At the GGA-PBEsol level, LaO [Fm-3m] shows an energy of formation of -2.94 eV per atom.